With r2SCAN, we obtain for Ge_Bi (6-fold site) in Li-Ba-Bi compound Li4Ba3Bi4 [C2/m] (1 in every 12 substituted) a density of states within about 0.4 eV of the Fermi level of 0.261 states/eV per atom.
Calculations on a (010)-oriented surface of CaPdGe (calcium palladium germanide) [P21/c] (d_slab = 5.7 Å) with HSE06 (remark: doubtful: it includes the strain energy of another functional's geometry) yield a surface energy of 1.09 J/m².
Calculations on a (110) slab of Co2ZnSi (cobalt zinc silicide) (film thickness ~11 Å, plane indexed on the ordered lattice, Fe replacing the outermost Co atoms) with PBEsol yield a net magnetic moment of 0.29 μB per atom.
With r2SCAN+D3(BJ)-ATM, we obtain for the Zr2N2O(010) surface [C2/m] (d_slab = 4.3 Å) a calculated smallest direct gap of 2.719 eV.
Calculations on RuNi8 [I4/mmm] with MACE-MPA-0 (machine-learned potential) yield a shear modulus (Hill average) of 97.89 GPa, a Young's modulus (Hill average) of 255.0 GPa, an elastic constant C11 of 369.3 GPa, an elastic constant C12 of 101.6 GPa, an elastic constant C13 of 173.9 GPa and an elastic constant C33 of 300.2 GPa.
With LDA, we obtain for stibnite antimony sulfide [Pnma] a hole mass (harmonic mean over directions) of 0.705 m_e.
With r2SCAN+rVV10, we obtain for V_Si^{0} (site 2 of 2) in a sheet of silicon diarsenide (supercell size: 48 atoms, chemical potential limit: As-rich) (remark: doubtful: it includes the strain energy of another functional's geometry) a formation energy of 2.21 eV.
Calculations on the Ti-Cu-Ga compound Ti3CuGa3 [C2/m] with r2SCAN+SOC yield a density of states within about 0.4 eV of the Fermi level of 0.662 states/eV per atom.
Calculations on the (11-20) surface of Sc2AsSe [R-3m] (7.6 Å film) with HISS yield a density of states within about 0.2 eV of the Fermi level of 0.503 states/eV per atom.
Calculations on B3 beryllium selenide with PBEsol yield a longitudinal speed of sound in a polycrystal of 5.916 km/s, a transverse speed of sound in a polycrystal of 3.527 km/s and an elastic Debye temperature of 452.7 K.
Calculations on Sn3Ge3Se4Te2 [Cm] with LDA yield a shear modulus (Hill average) of 26.84 GPa, a Young's modulus (Hill average) of 66.90 GPa and a Poisson's ratio (Hill average) of 0.246.
Calculations on a (110)-oriented surface of Au-Ag compound Au3Ag2 [P4/m] (d_slab = 9.0 Å) with PBEsol (remark: doubtful) yield a work function of 4.71 eV.